Relaxed structures from a DFT study of Co on Ga's site in Ga7AlAs8 (F-43m)

They can include metastable forms and reference structures, such as a clean host or a free molecule. Learned potentials proposed many of the starting structures, and made any amorphous part.

A periodic cell (Al4As32CoGa27, charge -2, net moment 2 μB), relaxed in DD-RSH-CAM:
64
Lattice="0 11.3396 0 -11.3396 0 0 0 0 11.3396" pbc="T T T"
Al -0.013 5.665 0.01
Al -5.676 11.325 0.01
Ga -2.812 2.796 0.05
Ga -8.543 8.527 0.05
As -7.095 1.404 1.417
As -1.372 1.363 1.369
As -9.937 4.244 1.418
As -4.257 4.254 1.408
As -7.085 7.083 1.41
As -1.417 7.105 1.41
As -4.234 9.924 1.411
As -9.976 9.968 1.368
Ga -2.808 0.054 2.804
Ga -5.675 2.829 2.829
Ga -0.055 2.797 2.809
Ga -8.511 5.665 2.829
Ga -2.829 5.675 2.823
Ga -11.286 8.53 2.803
Ga -5.665 8.512 2.824
Ga -8.542 11.285 2.808
As -9.943 1.396 4.249
As -1.415 9.924 4.229
As -4.261 1.414 4.257
As -7.091 4.25 4.26
As -1.414 4.255 4.252
As -9.927 7.079 4.258
As -4.257 7.083 4.254
As -7.085 9.927 4.253
Ga -5.672 0.004 5.668
Ga -8.523 2.817 5.663
Ga -2.833 2.829 5.671
Ga -11.336 5.667 5.668
Al -5.674 5.667 5.668
Ga -8.51 8.506 5.671
Ga -2.827 8.513 5.661
Al -0.014 11.326 5.671
As -7.088 1.411 7.082
As -1.423 1.403 7.092
As -9.928 4.253 7.083
As -4.265 4.251 7.085
As -7.089 7.075 7.086
As -1.413 7.083 7.08
As -9.937 9.916 7.091
As -4.257 9.927 7.081
Ga -8.518 0.021 8.512
Ga -11.319 2.823 8.512
Ga -5.667 2.817 8.517
Ga -8.521 5.672 8.518
Ga -2.832 5.664 8.506
Ga -5.675 8.507 8.507
Ga -0.056 8.528 8.539
Ga -2.813 11.285 8.539
As -9.902 1.439 9.897
As -4.254 1.396 9.939
As -1.422 4.244 9.934
As -7.085 4.252 9.924
As -9.943 7.087 9.938
As -4.261 7.077 9.921
As -7.097 9.917 9.932
As -1.372 9.969 9.973
Co -11.271 0.069 11.269
Ga -8.516 2.824 11.314
Ga -5.672 5.668 11.332
Ga -2.809 8.531 11.28

A periodic cell (Al4As32CoGa27, charge -2, net moment 2 μB), relaxed in DD-RSH-CAM:
64
Lattice="0 11.3396 0 -11.3396 0 0 0 0 11.3396" pbc="T T T"
Ga -2.834 2.824 0.021
Al -0.013 5.666 0.009
Ga -8.516 8.505 0.022
Al -5.674 11.326 0.009
As -7.087 1.409 1.408
As -1.419 1.423 1.415
As -9.931 4.252 1.409
As -4.258 4.26 1.407
As -7.08 7.082 1.407
As -1.418 7.096 1.413
As -9.917 9.921 1.415
As -4.244 9.922 1.413
Ga -2.832 0.026 2.828
Ga -5.676 2.832 2.829
Ga -0.026 2.824 2.83
Ga -8.509 5.664 2.829
Ga -2.837 5.668 2.832
Ga -11.314 8.507 2.827
Ga -5.672 8.503 2.832
Ga -8.516 11.314 2.83
As -9.939 1.401 4.249
As -1.417 9.922 4.239
As -4.258 1.424 4.254
As -7.084 4.256 4.255
As -1.412 4.26 4.253
As -9.916 7.082 4.255
As -4.257 7.083 4.253
As -7.08 9.929 4.253
Ga -5.673 0.007 5.669
Ga -8.518 2.822 5.661
Ga -2.833 2.832 5.673
Ga -11.333 5.666 5.669
Al -5.675 5.665 5.67
Ga -8.508 8.506 5.672
Ga -2.836 8.504 5.668
Al -0.014 11.326 5.67
As -7.084 1.425 7.08
As -1.413 1.409 7.084
As -9.915 4.256 7.08
As -4.26 4.256 7.08
As -7.084 7.08 7.08
As -1.411 7.082 7.075
As -9.931 9.927 7.083
As -4.258 9.928 7.076
Ga -8.51 0.018 8.505
Ga -11.322 2.831 8.505
Ga -5.665 2.822 8.513
Ga -8.518 5.674 8.514
Ga -2.833 5.663 8.503
Ga -5.676 8.507 8.504
Ga -0.026 8.505 8.512
Ga -2.835 11.314 8.512
As -9.909 1.431 9.905
As -4.254 1.401 9.935
As -7.083 4.256 9.91
As -1.413 4.253 9.926
As -9.939 7.087 9.934
As -4.258 7.08 9.911
As -7.088 9.927 9.926
As -1.42 9.92 9.913
Co -11.332 0.008 11.327
Ga -8.509 2.831 11.317
Ga -5.673 5.667 11.329
Ga -2.833 8.507 11.309

A periodic cell (Al4As32CoGa27, charge +2, net moment 2 μB), relaxed in DD-RSH-CAM:
64
Lattice="0 11.3396 0 -11.3396 0 0 0 0 11.3396" pbc="T T T"
Al -0.006 5.665 0.009
Al -5.675 11.334 0.009
Co -0.014 11.326 0.011
As -7.097 1.413 1.4
As -1.437 1.417 1.435
As -9.926 4.243 1.4
As -4.258 4.246 1.414
As -7.093 7.082 1.413
As -1.418 7.086 1.407
As -9.923 9.903 1.435
As -4.254 9.922 1.407
Ga -8.504 0.013 2.827
Ga -2.833 0.015 2.837
Ga -11.327 2.836 2.828
Ga -5.672 2.834 2.825
Ga -8.506 5.668 2.825
Ga -2.825 5.683 2.826
Ga -11.324 8.507 2.837
Ga -5.657 8.515 2.826
As -7.091 4.249 4.249
As -1.425 4.249 4.248
As -7.091 9.915 4.249
As -1.416 9.924 4.245
As -9.94 1.4 4.259
As -4.265 1.414 4.254
As -9.926 7.075 4.254
As -4.268 7.072 4.253
Ga -5.668 0.015 5.672
Ga -8.502 2.837 5.665
Ga -2.825 2.836 5.673
Ga -11.325 5.671 5.672
Al -5.672 5.668 5.671
Ga -8.504 8.514 5.673
Ga -2.827 8.513 5.655
Al -0.005 11.335 5.677
As -7.091 1.413 7.082
As -1.411 1.413 7.088
As -9.927 4.249 7.082
As -4.259 4.249 7.083
As -7.091 7.081 7.083
As -1.427 7.082 7.079
As -9.926 9.929 7.088
As -4.258 9.913 7.079
Ga -8.511 0.037 8.514
Ga -2.826 0.01 8.503
Ga -11.302 2.829 8.514
Ga -5.66 2.837 8.506
Ga -8.503 5.679 8.507
Ga -2.824 5.668 8.507
Ga -11.33 8.514 8.503
Ga -5.672 8.516 8.507
As -9.946 1.393 9.933
As -4.268 1.396 9.93
As -7.093 4.246 9.917
As -1.409 4.243 9.918
As -9.943 7.072 9.93
As -4.263 7.077 9.914
As -7.096 9.931 9.918
As -1.439 9.901 9.909
Ga -8.514 2.826 11.305
Ga -2.822 2.831 11.326
Ga -5.666 5.673 11.325
Ga -8.508 8.518 11.326
Ga -2.83 8.509 11.327

A periodic cell (Al4As32CoGa27), relaxed in DD-RSH-CAM with forces of up to 0.13 eV/Å left:
64
Lattice="0 11.3396 0 -11.3396 0 0 0 0 11.3396" pbc="T T T"
Al -0.015 5.657 0.009
Ga -8.541 8.541 0.016
Ga -2.843 8.514 0.009
Al -5.691 11.33 0.011
As -1.375 1.3 1.328
As -7.107 1.412 1.407
As -9.923 4.24 1.396
As -4.234 4.23 1.405
As -7.1 7.09 1.414
As -1.412 7.09 1.417
As -4.279 9.914 1.423
As -9.99 9.968 1.442
Ga -11.314 2.77 2.787
Ga -5.672 2.82 2.816
Ga -8.511 5.658 2.826
Ga -2.831 5.662 2.825
Ga -5.677 8.485 2.849
Ga -8.508 11.319 2.84
Ga -2.825 11.314 2.818
Ga -11.335 8.499 2.851
As -4.233 1.415 4.228
As -7.078 4.249 4.243
As -1.407 4.225 4.221
As -9.931 1.389 4.266
As -9.918 7.081 4.252
As -4.258 7.058 4.265
As -7.082 9.915 4.262
As -1.42 9.914 4.266
Ga -5.656 0.006 5.656
Ga -8.509 2.837 5.654
Ga -2.822 2.824 5.663
Ga -11.331 5.671 5.661
Al -5.681 5.66 5.676
Ga -8.513 8.51 5.679
Ga -2.845 8.496 5.676
Al -0.016 11.33 5.683
As -7.076 1.429 7.065
As -1.412 1.417 7.094
As -9.912 4.271 7.075
As -4.247 4.255 7.071
As -7.084 7.09 7.086
As -1.416 7.1 7.106
As -9.926 9.942 7.099
As -4.261 9.918 7.085
Ga -8.506 0.042 8.501
Ga -2.852 0.006 8.506
Ga -11.31 2.843 8.488
Ga -5.672 2.847 8.494
Ga -8.517 5.697 8.511
Ga -2.831 5.664 8.51
Ga -5.681 8.515 8.516
Ga -0.002 8.558 8.552
As -9.947 1.429 9.926
As -4.293 1.404 9.921
As -1.404 4.243 9.916
As -7.08 4.277 9.91
As -4.243 7.098 9.918
As -7.11 9.94 9.926
As -9.952 7.096 9.952
As -1.446 10.011 9.996
Ga -8.497 2.839 11.301
Ga -2.815 2.787 11.303
Ga -5.656 5.676 11.33
Co -11.289 11.327 11.304

A periodic cell (Al4As32CoGa27, net moment 2 μB), relaxed in DD-RSH-CAM with forces of up to 0.11 eV/Å left:
64
Lattice="0 11.3396 0 -11.3396 0 0 0 0 11.3396" pbc="T T T"
Ga -2.835 2.834 0.006
Al -0.012 5.662 0.005
Ga -8.505 8.513 0.018
Al -5.683 11.332 0.006
Co -0.007 11.325 0.007
As -7.093 1.418 1.414
As -1.454 1.426 1.418
As -9.927 4.249 1.405
As -4.263 4.264 1.414
As -7.085 7.089 1.411
As -1.411 7.092 1.41
As -9.921 9.916 1.423
As -4.25 9.931 1.406
Ga -2.837 0.02 2.834
Ga -11.335 2.818 2.815
Ga -5.669 2.836 2.828
Ga -8.5 5.667 2.823
Ga -2.826 5.677 2.826
Ga -11.307 8.504 2.83
Ga -5.654 8.502 2.827
Ga -8.497 11.314 2.829
As -9.942 1.394 4.246
As -1.417 4.253 4.244
As -1.407 9.931 4.237
As -4.267 1.422 4.262
As -7.094 4.252 4.255
As -9.92 7.073 4.258
As -4.261 7.079 4.261
As -7.075 9.915 4.251
Ga -5.672 0.005 5.671
Ga -8.51 2.821 5.659
Ga -2.826 2.834 5.667
Ga -11.326 5.668 5.671
Al -5.672 5.662 5.671
Ga -8.501 8.508 5.669
Ga -2.819 8.511 5.655
Al -0.012 11.333 5.676
As -7.092 1.415 7.084
As -1.416 1.419 7.085
As -9.922 4.254 7.078
As -4.259 4.253 7.084
As -7.091 7.08 7.082
As -1.416 7.096 7.088
As -9.924 9.93 7.085
As -4.261 9.916 7.07
Ga -8.513 0.029 8.517
Ga -11.312 2.828 8.507
Ga -5.666 2.827 8.506
Ga -8.509 5.675 8.51
Ga -2.822 5.665 8.503
Ga -11.331 8.523 8.52
Ga -5.671 8.507 8.502
Ga -2.84 11.333 8.497
As -9.938 1.416 9.924
As -4.265 1.403 9.935
As -1.414 4.248 9.921
As -7.086 4.255 9.916
As -9.938 7.085 9.938
As -4.265 7.072 9.912
As -7.093 9.923 9.919
As -1.458 9.916 9.907
Ga -8.508 2.825 11.307
Ga -5.672 5.667 11.334
Ga -2.838 8.498 11.319
